[r2SCAN+U] Co2(TeO3)F2 [Pnma]: root-mean-square displacement of Co along one axis at 0 K = 0.041 angstrom, root-mean-square displacement of Te along one axis at 0 K = 0.033 angstrom, root-mean-square displacement of O along one axis at 0 K = 0.059 angstrom, root-mean-square displacement of F along one axis at 0 K = 0.063 angstrom
[r2SCAN+U] GaVF6 [R-3]: root-mean-square displacement of Ga along one axis at 0 K = 0.037 angstrom, root-mean-square displacement of V along one axis at 0 K = 0.038 angstrom, root-mean-square displacement of F along one axis at 0 K = 0.061 angstrom
[r²SCAN] ThTc2 [P63/mmc]: root-mean-square displacement of Th along one axis at 0 K = 0.032 angstrom, root-mean-square displacement of Tc along one axis at 0 K = 0.038 angstrom
[r²SCAN] Ac6OsO12 [R-3]: root-mean-square displacement of Ac along one axis at 0 K = 0.029 angstrom, root-mean-square displacement of Os along one axis at 0 K = 0.027 angstrom, root-mean-square displacement of O along one axis at 0 K = 0.060 angstrom
[r²SCAN] CaZnSbF [P4/nmm]: root-mean-square displacement of Ca along one axis at 0 K = 0.056 angstrom, root-mean-square displacement of Zn along one axis at 0 K = 0.052 angstrom, root-mean-square displacement of Sb along one axis at 0 K = 0.041 angstrom, root-mean-square displacement of F along one axis at 0 K = 0.065 angstrom
[r2SCAN+rVV10] CsHoS2 [R-3m]: root-mean-square displacement of Cs along one axis at 0 K = 0.045 angstrom, root-mean-square displacement of Ho along one axis at 0 K = 0.034 angstrom, root-mean-square displacement of S along one axis at 0 K = 0.051 angstrom
[r²SCAN] SrHo2S4 [Pnma]: root-mean-square displacement of Sr along one axis at 0 K = 0.044 angstrom, root-mean-square displacement of Ho along one axis at 0 K = 0.034 angstrom, root-mean-square displacement of S along one axis at 0 K = 0.051 angstrom
[r²SCAN] Cu2SnSeS2 [Cmc21]: root-mean-square displacement of Cu along one axis at 0 K = 0.054 angstrom, root-mean-square displacement of Sn along one axis at 0 K = 0.040 angstrom, root-mean-square displacement of Se along one axis at 0 K = 0.043 angstrom, root-mean-square displacement of S along one axis at 0 K = 0.052 angstrom
[r²SCAN] RbCuC2 [P42/mmc]: root-mean-square displacement of Rb along one axis at 0 K = 0.061 angstrom, root-mean-square displacement of Cu along one axis at 0 K = 0.059 angstrom, root-mean-square displacement of C along one axis at 0 K = 0.074 angstrom
[r²SCAN] La3O3S [R-3]: root-mean-square displacement of La along one axis at 0 K = 0.033 angstrom, root-mean-square displacement of O along one axis at 0 K = 0.060 angstrom, root-mean-square displacement of S along one axis at 0 K = 0.052 angstrom
[r²SCAN] CuFe2Rh3S8 [R3m]: root-mean-square displacement of Cu along one axis at 0 K = 0.046 angstrom, root-mean-square displacement of Fe along one axis at 0 K = 0.045 angstrom, root-mean-square displacement of Rh along one axis at 0 K = 0.033 angstrom, root-mean-square displacement of S along one axis at 0 K = 0.047 angstrom
[r²SCAN] aragonite-type EuCO3: root-mean-square displacement of Eu along one axis at 0 K = 0.036 angstrom, root-mean-square displacement of C along one axis at 0 K = 0.052 angstrom, root-mean-square displacement of O along one axis at 0 K = 0.064 angstrom
[r²SCAN] picromerite (K2Mg(SO4)2·6H2O): root-mean-square displacement of K along one axis at 0 K = 0.069 angstrom, root-mean-square displacement of Mg along one axis at 0 K = 0.058 angstrom, root-mean-square displacement of H along one axis at 0 K = 0.136 angstrom, root-mean-square displacement of S along one axis at 0 K = 0.050 angstrom, root-mean-square displacement of O along one axis at 0 K = 0.073 angstrom
[r²SCAN] stannite CuZn2InS4 [I-42m]: root-mean-square displacement of Cu along one axis at 0 K = 0.053 angstrom, root-mean-square displacement of Zn along one axis at 0 K = 0.048 angstrom, root-mean-square displacement of In along one axis at 0 K = 0.040 angstrom, root-mean-square displacement of S along one axis at 0 K = 0.050 angstrom
[r²SCAN] Li3Sc3ZrSe8 [R-3m]: root-mean-square displacement of Li along one axis at 0 K = 0.115 angstrom, root-mean-square displacement of Sc along one axis at 0 K = 0.049 angstrom, root-mean-square displacement of Zr along one axis at 0 K = 0.042 angstrom, root-mean-square displacement of Se along one axis at 0 K = 0.042 angstrom
[r²SCAN] La3YSc4O12 [Pm]: root-mean-square displacement of La along one axis at 0 K = 0.034 angstrom, root-mean-square displacement of Y along one axis at 0 K = 0.038 angstrom, root-mean-square displacement of Sc along one axis at 0 K = 0.039 angstrom, root-mean-square displacement of O along one axis at 0 K = 0.058 angstrom
[r²SCAN] α-ZnMoO4: root-mean-square displacement of Zn along one axis at 0 K = 0.044 angstrom, root-mean-square displacement of Mo along one axis at 0 K = 0.036 angstrom, root-mean-square displacement of O along one axis at 0 K = 0.066 angstrom
[r2SCAN+U+rVV10] Fe(H2PO4)2·2H2O [P21/c]: root-mean-square displacement of Fe along one axis at 0 K = 0.045 angstrom, root-mean-square displacement of H along one axis at 0 K = 0.130 angstrom, root-mean-square displacement of P along one axis at 0 K = 0.046 angstrom, root-mean-square displacement of O along one axis at 0 K = 0.067 angstrom
[r²SCAN] Cu2FeSiSe4 [I-42m]: root-mean-square displacement of Cu along one axis at 0 K = 0.053 angstrom, root-mean-square displacement of Fe along one axis at 0 K = 0.049 angstrom, root-mean-square displacement of Si along one axis at 0 K = 0.049 angstrom, root-mean-square displacement of Se along one axis at 0 K = 0.042 angstrom
[r2SCAN+rVV10] anti-Th3P4-type Nd4Sb3: root-mean-square displacement of Nd along one axis at 0 K = 0.038 angstrom, root-mean-square displacement of Sb along one axis at 0 K = 0.038 angstrom
[r²SCAN] Tb2OS2 [P21/c]: root-mean-square displacement of Tb along one axis at 0 K = 0.032 angstrom, root-mean-square displacement of O along one axis at 0 K = 0.053 angstrom, root-mean-square displacement of S along one axis at 0 K = 0.050 angstrom
[r2SCAN+U] schafarzikite-type NiSb2O4: root-mean-square displacement of Ni along one axis at 0 K = 0.041 angstrom, root-mean-square displacement of Sb along one axis at 0 K = 0.037 angstrom, root-mean-square displacement of O along one axis at 0 K = 0.060 angstrom
[r²SCAN] ZrSn2 [Fddd]: root-mean-square displacement of Zr along one axis at 0 K = 0.037 angstrom, root-mean-square displacement of Sn along one axis at 0 K = 0.037 angstrom
[r²SCAN] BaAuO2 [C2/m]: root-mean-square displacement of Ba along one axis at 0 K = 0.041 angstrom, root-mean-square displacement of Au along one axis at 0 K = 0.034 angstrom, root-mean-square displacement of O along one axis at 0 K = 0.060 angstrom